## Y4SnBiN in Cmcm
r²SCAN+rVV10 results
μ0M: 0.10 T
spin polarization at EF: 29 %